Calculations on P4S6 (tetraphosphorus hexasulfide) [P21/m] with HSE06 hybrid DFT yield a calculated min. direct gap of 3.00 eV.
Calculations on CaIr2P2 [P3221] (temperature: 300) with Boltzmann equation in PET-OMAD, on a structure that the potential relaxed and DFT didn't yield an off-diagonal share of the lattice thermal conductivity at 300 K in an MLIP-based BTE calculation of 10.33 %, a Γ_4ph/Γ_total of heat-carrying modes (300 K, BTE, ML potential) of 3.6 %, a phonon mean free path at 50% cumulative lattice thermal conductivity at 300 K (BTE, machine-learning potential) of 14.4 nm, a 300 K lattice thermal conductivity (LTC) along a from the Peierls–Boltzmann equation using a machine-learned potential of 1.09 W/m·K, a κ_lat along the b axis at 300 K from the phonon Boltzmann equation with a machine-learned potential of 1.09 W/m·K and a lattice thermal conductivity κL in the c direction at 300 K from the phonon BTE with a machine learning interatomic potential of 2.57 W/m·K.
Calculations on Cu3Au2(121) [P4/m] with the study of adsorption in HSE06+D4 (starting from r²SCAN's structures) yield a ΔE_H* (HSE06+D4) of -0.26 eV, a ΔE_S* (HSE06+D4) of -1.31 eV and an E_ads(H) − E_ads(S) (HSE06+D4) of 1.06 eV.
With r2SCAN meta-GGA, we obtain for Er9Ni18Al27N [P-6m2] (non-spin-polarized) a formation energy from the elements of -0.68 eV/atom.
Calculations on the (031) surface of Sr3Mg2In9 [Immm] with r2SCAN meta-GGA yield an electron work function of 3.42 eV.
Calculations on PtGa8Ge3Br32 [C2/m] with rev-vdW-DF2 yield a ρ of 4.10 g/cm^3 and a decomposition energy (negative if stable) of 32 meV atom⁻¹.
Calculations on Ti3Se4(12-31) [P63/m] with r2SCAN meta-GGA yield a surface energy per unit area of 0.68 J m⁻².
With HSE06 hybrid DFT, we obtain for Tl3LaO6 [Ia-3] a calculated min. direct gap of 1.34 eV and a calculated band-gap energy (incl. SOC) of 1.30 eV.